Relaxed structures from a DFT study of these cases:
- an As vacancy with added O near the interface of Al2O3 on cation-terminated In0.5Ga0.5As(001)
- an As vacancy near the interface of Al2O3 on cation-terminated In0.5Ga0.5As(001)

They can include metastable forms and reference structures, such as a clean host or a free molecule. Learned potentials proposed many of the starting structures, and made any amorphous part.

A periodic cell (Al58As47Ga28H2In28O99, charge +1), relaxed in r2SCAN:
262
Lattice="11.849 0 0 0 11.7451 0 0.4268 0.5867 31.418" pbc="T T T"
In 6.518 5.653 0.017
In 0.479 0.127 0.063
Ga 9.093 3.156 0.101
O 7.891 10.612 0.144
Ga 2.668 3.334 0.252
In 11.437 6.614 0.275
In 6.143 0.07 0.479
Ga 2.911 9.172 0.847
Ga 8.985 9.288 0.863
As 4.394 4.752 1.532
As 7.663 1.825 1.67
As 10.266 4.722 1.669
As 1.697 1.679 1.835
As 1.557 7.474 1.836
As 7.542 7.479 1.756
As 10.567 10.79 1.894
As 4.427 10.625 2.01
In 0.063 3.229 3.133
In 5.939 3.277 3.092
Ga 9.04 0.376 3.235
Ga 3.114 6.09 3.204
Ga 8.894 6.083 3.254
In 6.009 8.969 3.299
In 0.097 9.121 3.328
Ga 3.022 0.349 3.405
As 7.655 10.545 4.639
As 4.482 1.797 4.733
As 10.329 1.846 4.732
As 1.704 4.64 4.659
As 7.539 4.635 4.712
As 10.312 7.578 4.692
As 4.35 7.591 4.752
As 1.703 10.548 4.811
In 0.107 6.133 6.141
In 6.06 0.245 6.152
In 11.907 0.313 6.178
Ga 3.06 3.212 6.175
Ga 8.943 3.234 6.202
In 5.991 6.135 6.19
Ga 3.043 9.076 6.247
Ga 8.974 9.078 6.151
As 10.338 4.689 7.648
As 7.596 7.627 7.641
As 10.325 10.552 7.638
As 1.694 1.747 7.654
As 7.621 1.726 7.669
As 4.411 4.658 7.67
As 1.667 7.598 7.679
As 4.445 10.546 7.657
Ga 3.062 0.26 9.099
Ga 8.987 0.263 9.131
In 6.025 3.196 9.135
In 11.929 3.204 9.12
Ga 3.038 6.111 9.111
Ga 8.97 6.161 9.097
In 6.003 9.066 9.146
In 11.911 9.094 9.122
As 4.425 1.71 10.592
As 10.366 1.722 10.623
As 1.675 4.672 10.602
As 7.633 4.687 10.602
As 4.409 7.543 10.593
As 10.327 7.602 10.591
As 7.609 10.544 10.599
As 1.679 10.562 10.588
Ga 3.054 3.179 12.015
Ga 2.993 8.996 11.988
Ga 8.954 9.061 12.044
In 6.059 0.293 12.08
In 11.986 0.293 12.126
Ga 9.023 3.232 12.063
In 6.009 6.104 12.108
In 11.931 6.149 12.069
As 4.38 10.46 13.374
As 7.63 1.837 13.539
As 10.363 10.497 13.488
As 1.737 1.825 13.619
As 4.374 4.588 13.554
As 10.407 4.677 13.611
As 1.618 7.631 13.587
As 7.645 7.554 13.558
Ga 9.101 0.356 14.848
Ga 3.05 11.871 14.844
Ga 2.898 5.993 14.926
In 5.939 9.032 14.873
In 5.984 3.215 15.103
Ga 9.059 6.146 15.089
In 11.707 8.929 15.112
In 0.264 3.396 15.182
O 1.74 4.935 16.101
As 7.654 10.604 16.142
As 4.697 1.236 16.315
As 1.561 10.577 16.3
As 4.4 7.415 16.371
As 10.466 1.701 16.524
As 7.691 4.571 16.551
As 10.437 7.327 16.767
Ga 2.912 8.964 17.5
Ga 8.841 9.017 17.509
In 6.438 6.478 17.768
In 0.377 0.413 18.049
Ga 8.945 2.906 18.041
In 1.746 5.656 18.031
O 1.531 7.723 18.131
In 6.53 11.935 18.076
Ga 3.462 1.883 18.173
O 7.335 8.229 18.399
O 1.647 2.078 18.559
O 7.946 1.532 18.934
O 4.39 3.268 18.989
O 3.32 9.879 18.961
H 9.674 3.789 19.081
O 8.754 10.219 19.079
O 3.378 5.923 19.432
O 4.034 0.819 19.641
O 0.835 4.628 19.621
Al 0.856 8.276 19.635
O 5.931 10.559 19.711
Al 4.667 4.767 19.781
O 6.066 5.852 19.769
O 11.293 9.261 19.785
Al 7.266 9.373 19.772
Al 1.213 2.932 20.049
O 11.683 11.712 20
Al 10.16 10.686 20.13
Al 4.13 10.84 20.104
O 11.81 7.049 20.597
Al 4.419 2.261 20.722
Al 8.03 1.484 20.763
O 11.515 2.536 20.778
O 2.226 8.286 20.795
O 6.295 2.196 20.923
Al 3.124 6.817 20.943
O 9.606 0.547 21.11
O 2.63 2.95 21.109
Al 0.464 5.502 21.136
O 7.172 8.265 21.194
Al 6.225 6.732 21.336
O 4.787 4.039 21.403
Al 10.89 8.417 21.426
O 8.58 3.12 21.501
O 9.511 9.649 21.462
Al 11.458 0.868 21.638
O 3.24 10.598 21.733
Al 10.318 3.293 21.909
Al 6.769 3.693 21.938
O 2.131 5.645 21.876
O 4.563 6.934 21.906
O 7.393 11.936 21.948
O 10.959 4.939 22.135
O 4.354 1.133 22.211
O 6.951 5.465 22.346
Al 2.156 9.251 22.316
O 1.29 0.936 22.374
Al 3.063 4.117 22.446
O 9.825 7.432 22.474
Al 8.425 8.618 22.538
O 0.333 9.116 22.476
Al 6.033 1.064 22.664
Al 9.013 11.504 22.818
Al 2.881 12.031 22.847
O 10.886 11.474 23.029
O 11.051 2.338 23.21
O 6.544 2.703 23.38
Al 10.288 6.041 23.436
O 2.858 8.104 23.526
O 1.613 3.785 23.598
O 4.16 4.786 23.692
O 8.549 10.003 23.718
Al 1.096 2.075 23.782
Al 3.8 6.588 23.821
Al 11.855 10.277 23.807
O 8.873 1.206 23.944
O 7.584 7.726 23.854
Al 7.282 6.021 24.04
O 1.855 10.388 23.979
O 8.966 5.201 24.211
O 6.222 0.468 24.409
O 2.824 1.303 24.351
O 11.75 6.38 24.394
Al 7.372 1.794 24.628
Al 1.179 5.139 24.727
O 5.29 6.85 24.704
Al 10.345 1.708 24.891
Al 2.425 9 25.006
Al 8.182 8.966 25.133
O 12.121 1.473 25.216
Al 5.062 4.645 25.227
O 6.818 4.809 25.234
O 2.624 5.994 25.222
O 11.048 9.592 25.209
O 6.374 9.57 25.412
O 9.484 7.601 25.554
Al 8.566 4.171 25.701
Al 11.412 7.802 25.677
O 10.272 3.393 25.758
Al 3.713 1.471 25.886
Al 5.416 8.18 25.889
Al 6.105 11.242 25.89
O 4.652 3.032 25.954
O 7.861 2.556 26.08
O 1.266 8.35 26.137
O 3.739 8.785 26.137
O 9.77 0.53 26.269
O 1.056 4.334 26.303
O 4.592 11.821 26.552
O 8.615 9.735 26.711
Al 10.308 10.537 26.693
Al 0.757 1.078 26.835
O 4.546 5.376 26.871
Al 2.639 5.136 27.014
O 11.167 6.599 27.031
O 12.113 11.202 27.046
O 2.413 1.514 27.123
Al 11.436 3.698 27.09
Al 9.399 6.682 27.056
O 6.609 7.484 27.058
O 8.754 5.067 27.245
O 6.969 12.087 27.226
Al 8.488 1.304 27.381
Al 2.617 8.14 27.537
Al 4.876 3.683 27.727
O 11.565 2.098 27.859
O 1.938 6.5 27.949
Al 7.653 8.861 28.045
Al 5.625 6.35 28.099
O 3.124 3.842 28.199
O 10.842 9.474 28.204
O 4.195 7.601 28.33
O 6.29 4.635 28.444
Al 12.133 6.243 28.437
O 6.076 9.724 28.432
Al 5.434 12.138 28.376
O 4.929 2.12 28.474
O 8.833 2.695 28.537
O 8.884 7.486 28.472
O 1.982 9.556 28.647
Al 12.231 10.443 28.607
Al 8.034 4.244 28.716
O 11.776 4.529 28.682
Al 3.096 1.981 28.763
O 9.256 12.077 28.828
Al 10.582 1.439 29.23
O 3.727 11.928 29.156
Al 5.197 8.578 29.408
Al 10.013 8.501 29.465
O 8.456 9.526 29.526
O 6.173 7.119 29.73
O 11.458 7.214 29.674
Al 3.034 10.49 29.75
O 11.774 11.799 29.708
Al 8.096 11.184 29.802
O 6.534 12.044 29.847
O 1.731 2.163 29.916
Al 0.649 3.569 30.028
O 8.327 4.769 30.433
O 10.903 2.707 30.567
O 4.176 9.38 30.566
H 4.13 3.281 30.689
O 1.499 4.682 31.077
O 10.466 8.823 31.189
O 2.136 10.779 31.234

A periodic cell (Al58As47Ga28H2In28O99, net moment 1 μB), relaxed in r2SCAN:
262
Lattice="11.849 0 0 0 11.7451 0 0.4268 0.5867 31.418" pbc="T T T"
In 6.519 5.654 0.021
In 0.476 0.133 0.067
Ga 9.093 3.159 0.103
O 7.877 10.61 0.147
Ga 2.669 3.336 0.254
In 11.435 6.617 0.277
In 6.135 0.079 0.478
Ga 2.908 9.181 0.85
Ga 8.979 9.291 0.862
As 4.391 4.758 1.527
As 7.657 1.831 1.665
As 10.261 4.727 1.667
As 1.693 1.684 1.834
As 1.553 7.481 1.832
As 7.537 7.482 1.753
As 10.559 10.795 1.889
As 4.421 10.634 2.01
In 0.055 3.232 3.13
In 5.933 3.283 3.091
Ga 9.032 0.38 3.23
Ga 3.108 6.095 3.198
Ga 8.888 6.088 3.253
In 6.002 8.973 3.295
In 0.088 9.127 3.325
Ga 3.013 0.354 3.406
As 1.697 4.646 4.644
As 7.648 10.551 4.626
As 4.474 1.803 4.726
As 10.32 1.85 4.723
As 7.531 4.641 4.705
As 4.341 7.595 4.741
As 10.305 7.582 4.683
As 1.694 10.552 4.806
In 6.052 0.249 6.144
In 0.1 6.135 6.132
Ga 8.965 9.084 6.141
In 11.896 0.318 6.176
Ga 3.048 3.22 6.165
Ga 8.934 3.237 6.196
In 5.98 6.14 6.186
Ga 3.034 9.077 6.241
As 1.682 1.761 7.637
As 10.332 4.691 7.633
As 7.586 7.638 7.624
As 4.437 10.549 7.639
As 10.312 10.556 7.623
As 7.61 1.731 7.654
As 4.394 4.666 7.655
As 1.656 7.599 7.665
Ga 3.051 0.269 9.077
Ga 8.975 0.268 9.123
In 6.008 3.201 9.118
In 11.918 3.211 9.12
Ga 3.024 6.115 9.11
Ga 8.962 6.168 9.078
In 5.995 9.075 9.14
In 11.898 9.094 9.108
As 1.662 10.577 10.546
As 4.417 1.707 10.565
As 10.348 1.725 10.607
As 1.662 4.677 10.598
As 7.617 4.697 10.561
As 4.396 7.556 10.573
As 10.312 7.607 10.571
As 7.599 10.553 10.589
Ga 3.046 3.165 12.003
Ga 8.996 3.247 12.038
Ga 2.976 9.026 11.957
Ga 8.946 9.068 12.038
In 6.044 0.3 12.078
In 11.974 0.291 12.107
In 6.01 6.117 12.08
In 11.907 6.157 12.068
As 4.367 10.471 13.361
As 7.617 1.845 13.525
As 4.389 4.592 13.497
As 7.628 7.572 13.539
As 1.608 7.673 13.531
As 10.353 10.502 13.48
As 1.714 1.808 13.586
As 10.364 4.67 13.571
Ga 9.093 0.366 14.848
Ga 2.87 5.991 14.829
Ga 3.028 11.873 14.838
In 5.918 9.04 14.874
In 5.971 3.233 15.091
In 0.272 3.44 15.131
Ga 9.042 6.152 15.067
In 11.712 8.94 15.111
O 1.662 4.947 15.852
As 7.628 10.624 16.136
As 4.668 1.262 16.309
As 4.38 7.409 16.311
As 1.571 10.568 16.318
As 10.468 1.721 16.486
As 7.678 4.582 16.548
As 10.418 7.333 16.748
Ga 2.896 8.91 17.52
Ga 8.811 9.013 17.48
In 6.385 6.482 17.756
In 0.361 0.426 18.03
Ga 8.947 2.901 18.023
In 1.766 5.549 17.967
O 1.533 7.696 18.141
In 6.503 11.953 18.077
Ga 3.45 1.901 18.186
O 7.302 8.231 18.381
O 1.643 2.044 18.614
O 7.948 1.528 18.93
O 4.422 3.245 19.022
O 3.405 9.827 18.95
H 9.674 3.778 19.07
O 8.76 10.188 19.074
O 3.424 5.931 19.476
O 4.045 0.806 19.637
Al 0.848 8.216 19.64
O 0.843 4.606 19.725
O 5.954 10.575 19.73
Al 4.682 4.762 19.795
O 6.099 5.834 19.775
O 11.291 9.219 19.799
Al 7.263 9.364 19.76
O 11.683 11.673 19.982
Al 1.218 2.926 20.092
Al 10.164 10.648 20.117
Al 4.143 10.828 20.101
Al 4.434 2.248 20.724
O 11.815 7.033 20.659
Al 8.045 1.47 20.759
O 11.514 2.492 20.804
O 2.224 8.278 20.804
O 6.309 2.172 20.936
Al 3.148 6.821 20.953
O 9.614 0.524 21.104
O 2.654 2.932 21.14
Al 0.495 5.495 21.192
O 7.185 8.259 21.191
Al 6.24 6.723 21.335
O 4.82 4.028 21.42
Al 10.899 8.407 21.448
O 8.593 3.106 21.507
O 9.521 9.647 21.48
Al 11.467 0.824 21.608
O 3.236 10.595 21.731
Al 10.332 3.277 21.924
Al 6.774 3.685 21.936
O 2.17 5.663 21.937
O 4.586 6.946 21.934
O 7.41 11.926 21.959
O 4.368 1.117 22.217
O 10.971 4.924 22.17
Al 2.158 9.246 22.314
O 1.286 0.922 22.377
O 6.971 5.46 22.351
Al 3.084 4.11 22.459
O 9.824 7.429 22.499
Al 8.426 8.614 22.543
O 0.338 9.117 22.498
Al 6.049 1.061 22.658
Al 9.025 11.491 22.815
Al 2.887 12.032 22.844
O 10.895 11.475 23.035
O 11.056 2.358 23.252
O 6.56 2.7 23.385
Al 10.297 6.031 23.445
O 2.866 8.112 23.536
O 1.621 3.778 23.607
O 4.175 4.783 23.701
O 8.552 9.997 23.728
Al 1.082 2.072 23.777
Al 3.805 6.586 23.798
Al 11.865 10.284 23.819
O 7.575 7.722 23.863
O 8.885 1.191 23.955
Al 7.304 6.011 24.04
O 1.861 10.394 23.997
O 8.978 5.199 24.231
O 2.828 1.308 24.349
O 6.23 0.467 24.413
O 11.756 6.381 24.406
Al 7.385 1.788 24.626
Al 1.187 5.135 24.727
O 5.273 6.838 24.728
Al 10.352 1.708 24.898
Al 2.43 9.003 25.012
Al 8.18 8.964 25.137
O 12.128 1.464 25.226
Al 5.065 4.681 25.24
O 6.825 4.818 25.248
O 2.631 5.986 25.23
O 11.052 9.595 25.22
O 6.371 9.57 25.421
O 9.483 7.604 25.562
Al 8.567 4.168 25.713
Al 11.415 7.802 25.679
O 10.27 3.388 25.78
Al 3.716 1.487 25.881
Al 5.412 8.178 25.893
Al 6.106 11.246 25.891
O 4.648 3.054 25.963
O 7.861 2.552 26.084
O 1.27 8.35 26.144
O 3.74 8.793 26.151
O 9.775 0.53 26.285
O 1.056 4.336 26.31
O 4.597 11.838 26.555
O 8.614 9.735 26.716
Al 10.31 10.536 26.696
Al 0.764 1.077 26.842
O 4.547 5.388 26.893
Al 2.638 5.14 27.015
O 11.167 6.604 27.038
O 2.418 1.522 27.125
Al 11.441 3.696 27.097
Al 9.4 6.683 27.061
O 6.605 7.49 27.07
O 12.119 11.201 27.057
O 6.971 12.085 27.233
O 8.754 5.07 27.255
Al 8.488 1.304 27.385
Al 2.616 8.143 27.543
Al 4.874 3.692 27.732
O 11.572 2.097 27.87
O 1.938 6.502 27.956
Al 7.652 8.863 28.048
Al 5.622 6.357 28.111
O 3.122 3.847 28.206
O 10.842 9.477 28.211
O 4.192 7.609 28.346
Al 12.133 6.244 28.44
O 6.079 9.73 28.444
Al 5.433 12.147 28.374
O 4.93 2.129 28.481
O 8.832 2.697 28.544
O 6.291 4.64 28.456
O 8.883 7.487 28.477
Al 12.23 10.444 28.616
Al 8.035 4.247 28.721
O 11.774 4.532 28.687
O 1.981 9.557 28.656
Al 3.096 1.988 28.764
O 9.251 12.08 28.84
Al 10.58 1.44 29.234
O 3.727 11.934 29.156
Al 5.197 8.586 29.416
Al 10.012 8.502 29.468
O 8.456 9.528 29.53
O 6.173 7.126 29.74
O 11.457 7.215 29.677
O 11.771 11.8 29.716
Al 3.035 10.496 29.752
Al 8.087 11.185 29.804
O 6.528 12.051 29.849
O 1.731 2.164 29.918
Al 0.65 3.57 30.029
O 8.329 4.774 30.437
O 10.904 2.708 30.571
O 4.177 9.39 30.572
H 4.127 3.277 30.691
O 1.5 4.683 31.077
O 10.464 8.826 31.191
O 2.135 10.787 31.234

A periodic cell (Al58As47Ga28H2In28O99, charge -1), relaxed in r2SCAN:
262
Lattice="11.849 0 0 0 11.7451 0 0.4268 0.5867 31.418" pbc="T T T"
In 6.528 5.643 0.024
In 0.471 0.136 0.058
Ga 9.102 3.154 0.105
O 7.864 10.6 0.136
Ga 2.666 3.341 0.256
In 11.442 6.608 0.275
In 6.132 0.082 0.461
Ga 2.908 9.192 0.85
Ga 8.974 9.287 0.85
As 4.376 4.777 1.525
As 7.642 1.84 1.657
As 10.248 4.737 1.67
As 7.521 7.494 1.748
As 1.67 1.699 1.832
As 1.542 7.501 1.832
As 10.54 10.809 1.878
As 4.411 10.66 2.005
In 11.887 3.248 3.136
In 5.913 3.297 3.085
Ga 9.012 0.395 3.225
Ga 3.091 6.118 3.199
Ga 8.87 6.107 3.252
In 5.986 8.994 3.29
In 0.068 9.147 3.32
Ga 2.993 0.377 3.402
As 1.667 4.682 4.644
As 7.617 10.582 4.625
As 4.443 1.835 4.722
As 10.287 1.876 4.718
As 7.501 4.668 4.697
As 4.313 7.629 4.736
As 10.277 7.612 4.678
As 1.664 10.582 4.798
In 6.015 0.283 6.147
In 11.913 6.17 6.139
Ga 8.935 9.118 6.139
In 11.865 0.349 6.173
Ga 3.017 3.26 6.163
Ga 8.898 3.268 6.193
In 5.948 6.171 6.181
Ga 3 9.114 6.24
As 1.641 1.807 7.625
As 10.282 4.734 7.629
As 7.544 7.68 7.611
As 4.388 10.595 7.638
As 10.271 10.598 7.617
As 7.562 1.778 7.651
As 4.351 4.713 7.652
As 1.611 7.65 7.662
Ga 3 0.324 9.082
Ga 8.926 0.313 9.118
In 5.959 3.251 9.126
In 11.872 3.254 9.112
Ga 2.98 6.171 9.111
Ga 8.908 6.216 9.081
In 5.955 9.122 9.132
In 11.855 9.148 9.118
As 4.368 1.756 10.566
As 10.289 1.781 10.588
As 1.61 4.729 10.579
As 7.542 4.768 10.567
As 4.342 7.631 10.564
As 10.252 7.667 10.562
As 7.548 10.605 10.578
As 1.592 10.66 10.554
Ga 2.937 9.128 11.949
Ga 2.985 3.219 11.998
Ga 8.928 3.301 12.019
In 11.853 6.214 12.048
Ga 8.882 9.123 12.048
In 5.996 0.345 12.088
In 11.875 0.353 12.137
In 5.93 6.196 12.102
As 4.312 10.555 13.387
As 7.579 1.893 13.506
As 4.303 4.658 13.488
As 10.278 4.744 13.526
As 1.541 7.774 13.467
As 10.242 10.575 13.51
As 1.629 1.881 13.576
As 7.55 7.656 13.553
Ga 2.737 6.076 14.772
Ga 8.986 0.423 14.937
In 5.88 9.157 14.928
Ga 2.987 11.997 14.867
In 5.899 3.245 15.045
In 12.009 3.526 15.094
Ga 8.973 6.212 15.06
In 11.654 9.007 15.083
O 1.384 5.186 15.715
As 4.363 7.408 16.274
As 1.574 10.547 16.285
As 7.41 10.831 16.299
As 4.467 1.492 16.364
As 10.487 1.73 16.519
As 7.643 4.571 16.498
As 10.342 7.435 16.708
Ga 8.72 9.113 17.404
Ga 2.875 8.857 17.515
Ga 3.148 2.977 17.73
In 6.376 6.459 17.74
In 2.011 5.389 17.913
In 0.501 0.417 18.038
Ga 8.898 2.866 18.023
O 1.592 7.516 18.138
In 6.101 0.408 18.311
O 7.304 8.198 18.33
O 1.706 2.029 18.634
O 7.892 1.511 18.933
O 4.542 3.228 19.018
O 3.239 9.822 18.966
H 9.575 3.788 19.07
O 8.793 10.122 19.084
O 3.552 5.93 19.508
O 4.364 0.664 19.622
Al 0.906 8.131 19.615
O 0.899 4.59 19.703
Al 7.29 9.293 19.734
Al 4.786 4.742 19.825
O 6.2 5.809 19.788
O 11.369 9.172 19.786
O 5.908 10.355 19.761
O 11.711 11.644 19.96
Al 1.25 2.903 20.084
Al 10.213 10.589 20.084
Al 4.152 10.717 20.106
Al 4.453 2.17 20.613
O 11.856 6.993 20.67
Al 8.078 1.447 20.75
O 11.548 2.466 20.809
O 2.261 8.22 20.82
O 6.343 2.149 20.951
Al 3.216 6.788 20.972
O 9.646 0.495 21.092
O 2.705 2.898 21.106
Al 0.555 5.456 21.175
O 7.276 8.2 21.181
Al 6.304 6.697 21.346
O 4.871 4.002 21.433
Al 10.956 8.373 21.437
O 8.629 3.077 21.516
O 9.594 9.619 21.482
Al 11.497 0.783 21.576
O 3.244 10.564 21.744
Al 10.366 3.25 21.922
Al 6.794 3.657 21.938
O 2.231 5.622 21.938
O 4.651 6.933 21.962
O 7.435 11.906 21.953
O 4.373 1.126 22.212
O 11.027 4.89 22.162
Al 2.18 9.209 22.316
O 1.308 0.9 22.37
Al 3.159 4.057 22.439
O 7.022 5.426 22.361
O 9.875 7.399 22.504
Al 8.483 8.583 22.53
O 0.371 9.086 22.507
Al 6.061 1.057 22.625
Al 9.056 11.465 22.793
Al 2.917 12.023 22.828
O 10.927 11.46 23.034
O 11.082 2.356 23.27
O 6.587 2.683 23.391
Al 10.354 5.992 23.426
O 2.894 8.084 23.546
O 1.671 3.742 23.597
O 4.212 4.761 23.705
O 8.582 9.97 23.716
Al 1.1 2.048 23.769
Al 3.839 6.56 23.786
Al 11.891 10.261 23.817
O 7.604 7.695 23.856
O 8.913 1.155 23.954
Al 7.379 5.977 24.031
O 1.875 10.364 24.016
O 9.035 5.169 24.232
O 2.845 1.279 24.35
O 11.794 6.35 24.409
O 6.243 12.19 24.398
Al 7.41 1.755 24.611
Al 1.229 5.098 24.711
O 5.281 6.809 24.757
Al 10.378 1.681 24.888
Al 2.45 8.979 25.015
Al 8.2 8.943 25.125
O 12.151 1.44 25.226
Al 5.101 4.695 25.242
O 2.662 5.954 25.238
O 11.074 9.571 25.22
O 6.868 4.813 25.254
O 6.387 9.549 25.42
O 9.501 7.584 25.564
Al 8.597 4.139 25.712
Al 11.438 7.775 25.671
O 10.289 3.356 25.789
Al 3.736 1.483 25.87
Al 5.426 8.16 25.897
Al 6.119 11.231 25.875
O 4.67 3.054 25.965
O 7.88 2.524 26.076
O 1.29 8.323 26.15
O 3.757 8.782 26.164
O 9.798 0.506 26.287
O 1.078 4.313 26.303
O 4.617 11.832 26.553
O 8.63 9.714 26.711
Al 10.33 10.512 26.688
Al 0.786 1.058 26.84
O 4.571 5.379 26.91
Al 2.658 5.126 27.006
O 11.185 6.588 27.039
O 2.438 1.513 27.121
Al 11.466 3.675 27.09
Al 9.419 6.664 27.06
O 6.615 7.481 27.084
O 12.14 11.184 27.06
O 6.986 12.062 27.226
O 8.781 5.047 27.256
Al 8.504 1.28 27.372
Al 2.629 8.128 27.547
Al 4.893 3.682 27.73
O 11.595 2.081 27.873
O 1.956 6.482 27.961
Al 7.665 8.845 28.041
Al 5.635 6.345 28.122
O 3.138 3.836 28.207
O 10.853 9.465 28.215
Al 12.15 6.23 28.44
O 4.2 7.599 28.363
Al 5.44 12.138 28.357
O 4.945 2.12 28.483
O 8.862 2.676 28.543
O 6.314 4.624 28.463
O 8.898 7.468 28.476
O 6.096 9.718 28.455
Al 0.389 10.436 28.622
Al 8.057 4.228 28.718
O 11.786 4.517 28.681
O 1.988 9.543 28.664
Al 3.11 1.982 28.757
O 9.253 12.062 28.838
O 3.736 11.924 29.148
Al 10.57 1.442 29.223
Al 5.208 8.578 29.424
Al 10.021 8.488 29.465
O 8.467 9.51 29.528
O 6.181 7.115 29.75
O 11.47 7.202 29.676
Al 3.043 10.49 29.749
O 11.768 11.795 29.716
Al 8.081 11.167 29.79
O 6.529 12.045 29.837
O 1.747 2.159 29.918
Al 0.658 3.56 30.022
O 8.343 4.764 30.434
O 10.911 2.703 30.572
O 4.186 9.39 30.578
H 4.134 3.278 30.706
O 1.498 4.684 31.069
O 10.466 8.814 31.192
O 2.139 10.793 31.227
